DFT results

## MgZnGa₄O₈ in C2/m, V_O× defect (next to 3 Ga and 1 Mg), 28-atom cell
DD-RSH-CAM results
calculated largest Eg near the Fermi energy: 3.206 eV
calculated energy separation between the highest filled and lowest empty states: 3.206 eV
lab value: undoped Zn0.5Mg0.5Ga2O4 (alloy, spinel, Fd-3m): band gap 4.75 eV (single crystal)

## WSi₂O₆ in C2/c, Nb_W defect, 1 in 4
r²SCAN results
cell parameter a: 9.894 angstrom
b-axis lattice constant: 8.570 angstrom
cell parameter along the c axis: 5.153 angstrom
avg. dopant–NN distance (6 neighbors): 2.076 angstrom
atomic volume change ΔΩ/Ω0: 1.509 %

## MnSeF in P3m1, freestanding sheet, 1 layer
r2SCAN+rVV10 results
mean nearest-neighbour (NN) spacing: 2.279 angstrom
z_max − z_min of the atomic positions: 2.553 angstrom
cell parameter a: 3.356 angstrom

## In₇AsSb₆ in R3m, V_Sb× defect (site 5 of 6), 42-atom cell
HISS results
near-Fermi-level density of states (DOS, window half-width ≈ 0.4 eV): 0.080 states/eV per atom

## (10-10)-oriented Ba₂NiF₆ surface in P-3m1, 9.9 Å film
r²SCAN results
γ_surf: 0.71 J/m²

## (110)-oriented Mg₂Hf₂Ti surface in I4/mmm, 8.5 Å film
PBEsol results
near-Fermi-level density of states (DOS, window half-width ≈ 0.2 eV): 1.092 states/eV per atom

## TaMoCuAl₈ in Cm, Cu_Al× defect (next to 8 Al, 1 Mo and 3 Ta), 33-atom cell, from the pure elements
r2SCAN-L results
remark: doubtful: it includes the strain energy of another functional's geometry
energy of formation: 0.57 eV

## (010)-oriented ScMo₅ surface in Cmmm, 9.6 Å film
HISS results
remark: doubtful: it includes the strain energy of another functional's geometry
γ_surf: 4.79 J/m²

## KMg4Sb3 in P4/mmm, neutral Sb vacancy (8-fold site), 32-atom cell, from the pure elements
optB86b-vdW results
remark: doubtful: it includes the strain energy of another functional's geometry
energy of formation: 2.88 eV

## Ti₂InN in P6₃/mmc, Mg_Ti defect, 1 in 16
r2SCAN+rVV10 results
near-Fermi-level density of states (DOS, window half-width ≈ 0.4 eV): 0.475 states/eV per atom

## Sc₂InS in R-3m
HSE06 results
near-Fermi-level density of states (DOS, window half-width ≈ 0.4 eV): 0.375 states/eV per atom

## Mg₃AuZn₂ in P4/mmm
LDA (VWN) results
near-Fermi-level density of states (DOS, window half-width ≈ 0.2 eV): 0.297 states/eV per atom

## Au₃InSb₂ in I4/mmm
PET-MAD-S 1.6 (machine-learned potential) results
lowest optical phonon frequency at Γ (imaginary shown as negative): 14.98 1/cm

## PtNi₃GeSi₃ in R3, Pd_Pt defect, 1 in 4
HSE06 results
energy of substitution: 0.07 eV

## BaLaZn₄ in P6/mmm, Ca_Ba defect, 11.1% Ca
r²SCAN results
cell parameter a: 4.701 angstrom
cell parameter along the c axis: 7.849 angstrom
avg. dopant–NN distance (14 neighbors): 3.562 angstrom
atomic volume change ΔΩ/Ω0: -1.531 %

## HfTa₂Al₂, (100)-oriented film, about 11 Å thick (on the ordered crystal's own axes), with Ga for the outermost Al
PBEsol results
near-Fermi-level density of states (DOS, window half-width ≈ 0.2 eV): 0.921 states/eV per atom